Computed values

LaWC$_2$ (space group Pnma, No. 62); DFT-r2SCAN; resistivity × MFP, worst axis 34.9 ×10⁻¹⁶ Ω m²
MgMnCm$_2$O$_6$ (space group P2$_1$/c, No. 14); r2SCAN+U; Mn 3d electron count per atom (filled states) 4.8; occupied Mn 3d band center relative to the valence band maximum -4.16 eV; number of electrons in occupied 6d states per curium atom 1.2; center of gravity of occupied Cm 6d states relative to the valence band edge E$_v$ -3.23 eV; number of electrons in occupied 5f states per curium atom 7.1; center of gravity of occupied Cm 5f states relative to the valence band edge E$_v$ -0.81 eV
Sr$_2$SeAt$_2$ (space group P$\bar{3}$m1, No. 164); r2SCAN+rVV10 shifted to the HSE06 gap; optical absorption edge at 1 μm⁻¹ (direct transitions only) 3.74 eV; calculated optical absorption onset relative to E$_g$ 0.33 eV; optical absorption edge at 10 μm⁻¹ (direct transitions only) 3.98 eV; linear absorption coefficient (direct transitions, 589 nm) 0.00 per μm; limiting efficiency of a 0.5-micrometre-thick solar cell based on the direct absorption spectrum 0.4 %
GaSnS$_2$ (space group I4/mcm, No. 140); DFT-r2SCAN; optical dielectric constant (real part, 633 nm) 3.8; imaginary part of the dielectric function at 633 nm 1.9
ZrCrP (space group Pnma, No. 62); DFT-r2SCAN; stiffness coefficient c$_{44}$ 119 GPa; stiffness coefficient c$_{55}$ 107 GPa; stiffness coefficient c$_{66}$ 131 GPa
Nb$_{12}$PdAl$_3$ (space group Pmmm, No. 47); DFT-r2SCAN; interband ε$_2$ at 3 eV 19; interband ε$_2$ at 5 eV 11
C12H17PS3 (space group P21); r2SCAN+rVV10 shifted to the HSE06 gap; optical absorption edge at 1 μm⁻¹ (direct transitions only) 4.54 eV; calculated optical absorption onset relative to E$_g$ 0.41 eV; optical absorption edge at 10 μm⁻¹ (direct transitions only) 4.97 eV; linear absorption coefficient (direct transitions, 589 nm) 0.00 per μm; limiting efficiency of a 0.5-micrometre-thick solar cell based on the direct absorption spectrum 0.0 %
SrNi$_4$Ge$_2$ (space group I4/mcm, No. 140); DFT-r2SCAN; average volume of strontium atoms by Bader partitioning 17.1 Å3; average volume of nickel atoms by Bader partitioning 12.9 Å3; average volume of germanium atoms by Bader partitioning 17.2 Å3